a Si dangling bond (backed by two C and one N) near the interface of nitrided SiO2 on 4H-SiC(11-20), 0.6 Å into the 4H-SiC from interface 2, total charge +1, reaction: Si-H → bare Si + H in a nearby bond | DFT (r2SCAN) (remark: one path at one site in one model; an end point may not be fully relaxed; only H's modes are counted; the same calculation in HSE06 missed its lab check) | zero-point vibrational energy (ZPVE) correction to the forward barrier height, with H: -0.080 eV | ZPE correction to the forward barrier (D): -0.057 eV | ZPVE correction to the reverse reaction barrier with H: -0.101 eV | ΔZPE‡_rev (D): -0.071 eV | ΔZPE of reaction for H: 0.020 eV | ΔE_ZPE (reaction, D): 0.014 eV